Q: What does RPBE give for Ti diffusion along the Σ9 (221)[1-10] symmetric tilt grain boundary in fcc Ir (remark: the same calculation in r2SCAN missed its lab check)?
A: The activation energy including any defect formation (along [1-10]) is 2.76 eV, the activation energy including any defect formation (along [11-4]) is 3.25 eV, the activation energy in the easiest direction minus the bulk's is -1.39 eV and the activation energy in the easiest direction minus the bulk's, plus the segregation energy is -1.60 eV.